We ran r2SCAN with HSE06 band edges on a Ce dopant on a Sn site in tetragonal rutile SnO$_{2}$ (remark: not checked against measurements) and found that its single stable charge state of the dopant is 0.00 e.